a-Rh35Si65, generated by melt quenching by LDA on PBEsol geometries (remark: a learned potential made the glass) => electronic density of states at the Fermi energy 0.32 states/(eV atom)